Computed values

Compound	Case	Method	Remark	Result
interstitial F at the NiAl(110)/Si-terminated 3C-SiC(111) interface	one impurity atom per 1.16 nm², near-coincidence match of 10:14 surface cells, in-plane rotation 10.9°, misfit accommodated by straining SiC 1.4% and -0.6%	RPBE	the same calculation in r2SCAN missed its lab check; an idealized interface, with no sites tried inside the SiC; includes a transfer of charge that parted faces wouldn't have	Rice-Wang change in cleavage work per impurity atom (negative when embrittling), impurity left on the SiC side of the cleaved interface -3.00 eV
Re(0001) with 1.0×10¹⁴ cm⁻² F adsorbed on the terrace	etch step *ReF4 + *F → ReF5(g) (the Re is an adatom, and takes F from the terrace), surface area of 1.05 nm² per cell	r2SCAN+rVV10	not checked against measurements	reaction energy to the adsorbed products, before desorption 0.60 eV; reaction energy to the most stable adsorbed product state found 0.23 eV